SevenNet-l3i5+D3(BJ) (machine-learned potential) predicts that ordered Al$_{0.75}$In$_{0.25}$N (Amm2) (Imm2 order) has an energy relative to the P-43m ordering of 27.41 meV/atom.
r2SCAN gives Ag$_3$NbSe$_4$ (Ima2) (remark: doubtful: it includes the strain energy of another functional's geometry) an energy relative to the P-43m ordering of 198.7 meV/atom.